When AsSe3Tl3 [R3m] is calculated with r²SCAN+rVV10, the binding energy of a hydrogen-like donor is 11.4 meV, the orbital radius of a hydrogen-like donor is 21.3 Å and the static permittivity that screens a point charge is 29.5. We ran r²SCAN+rVV10 on BaMgSe2 [Pnma] and found that its binding energy of a hydrogen-like donor is 76.77 meV, its orbital radius of a hydrogen-like donor is 8.9 Å and its static permittivity that screens a point charge is 11.0.